Calculated properties

- formation of CrO2(SiClF2)Cl from CrO2Cl2 and SiF2 via gas-phase insertion: ωB97X-D3(BJ) ΔS‡(298 K, 1 bar) relative to separated reactants on the singlet surface -153.5 J/(mol K), zero-point energy of the singlet transition state relative to the separated reactants 2.5 kJ mol⁻¹
- the gas-phase silylation MoCl4 + Si2Cl6 → Mo(SiCl3)Cl3 + SiCl4: ωB97X-D3(BJ) entropy of activation at 298 K and 1 bar relative to the separated reactants on the triplet path -197.0 J/(mol K), vibrational zero-point energy of the triplet transition state relative to that of the isolated reactants 3.3 kJ mol⁻¹
- protolytic elimination of HCl from IrCl(CO)3 + H2O2 to form Ir(OOH)(CO)3 in the gas phase: ωB97X-D3(BJ) ΔS‡(298 K, 1 bar) relative to separated reactants on the singlet surface -175.7 J/(mol K), zero-point energy of the singlet transition state relative to the separated reactants 3.5 kJ mol⁻¹
- gas-phase oxidative insertion of Ir(cod)(acac) into SiH2Cl2 to form IrH(SiHCl2)(cod)(acac), acac: acetylacetonate, cod: 1,5-cyclooctadiene: ωB97X-D3(BJ) ΔS‡(298 K, 1 bar) relative to separated reactants on the singlet surface -184.4 J/(mol K), zero-point energy of the singlet transition state relative to the separated reactants 3.8 kJ mol⁻¹